Simulation summary

orthorhombic TaW<sub>3</sub>Al<sub>12</sub> (Immm, #71)
functional: vdW-DF3-opt1
remark: doubtful: it includes the strain energy of another functional's geometry
mixing energy relative to TaAl<sub>3</sub> and WAl<sub>3</sub> in the I4/mmm structure: -4.896 meV per atom